{"compound": "the aqueous cleavage of the Si-O bond of Si(OH)3-OH by H3PO4", "system": "1 further explicit water, etchant at 1 mol/L, associative path", "method": "ωB97M-V/C-PCM//B3LYP-D4", "remark": "this method missed its lab check", "largest free energy barrier at 25 °C measured from the reactants or any preceding minimum [kJ mol⁻¹]": 55.6, "log10 of the Eyring rate constant per bond (s⁻¹) at 25 °C and 1 M etchant": 3.0}